Simulation summary

| Crystal | Space group | Theory | Shear modulus [GPa] | Young's modulus [GPa] |
|---|---|---|---|---|
| TiNb5C6 | C2/m | DFT (LDA) | 223 | 545 |